First-principles data

[r2SCAN] PNO [No. 81] (remark: without LO-TO splitting): highest optical phonon frequency at Γ = 1299 cm⁻¹
[PET-MAD-S 1.6 (machine-learned potential)] Cu2RhMo [No. 123] (remark: without LO-TO splitting): highest optical phonon frequency at Γ = 217 cm⁻¹
[PET-MAD-S 1.6 (machine-learned potential)] Hg4CdSTe4 [No. 44] (remark: without LO-TO splitting): highest optical phonon frequency at Γ = 223 cm⁻¹
[r2SCAN] CoRhP [No. 216] (remark: without LO-TO splitting): highest optical phonon frequency at Γ = 367 cm⁻¹
[rev-vdW-DF2] K2NiF4-type Ca2SiO4 [I4/mmm] (remark: without LO-TO splitting): highest optical phonon frequency at Γ = 745 cm⁻¹
[LDA] SrAg2S2 [P-3m1] (remark: without LO-TO splitting): highest optical phonon frequency at Γ = 271 cm⁻¹
[HSE06] TiNi4Ge3 [No. 229] (remark: without LO-TO splitting): highest optical phonon frequency at Γ = 269 cm⁻¹
[r2SCAN] InZnNb4Hf4 [No. 65] (remark: without LO-TO splitting): highest optical phonon frequency at Γ = 224 cm⁻¹
[r2SCAN+D3(BJ)] Sn2S3Te [No. 164], biaxially strained by +1% in the (0001) plane (remark: without LO-TO splitting): highest optical phonon frequency at Γ = 306 cm⁻¹
[PBEsol] SnSi3 [No. 164] (remark: without LO-TO splitting): highest optical phonon frequency at Γ = 467 cm⁻¹
[PBEsol] Cr2HfN [No. 129], in the HfV2N lattice (remark: without LO-TO splitting): highest optical phonon frequency at Γ = 520 cm⁻¹
[PET-OMAD-S+D3(BJ) (machine-learned potential)] HfZr2S2Se4 [P3m1], +0.75% biaxial strain in the (0001) plane (remark: without LO-TO splitting): highest optical phonon frequency at Γ = 324 cm⁻¹
[PET-MAD-S 1.6 (machine-learned potential)] SnOs2Ti [No. 225] (remark: without LO-TO splitting): highest optical phonon frequency at Γ = 235 cm⁻¹
[PET-MAD-S 1.6 (machine-learned potential)] SnGe3C2 [No. 156], at 5 gigapascals (remark: without LO-TO splitting): highest optical phonon frequency at Γ = 707 cm⁻¹
[r2SCAN] HfGeSi2O8 [No. 71] (remark: without LO-TO splitting): highest optical phonon frequency at Γ = 942 cm⁻¹
[r2SCAN] AlNaAsH [No. 186], at 3 gigapascals (remark: without LO-TO splitting): highest optical phonon frequency at Γ = 1732 cm⁻¹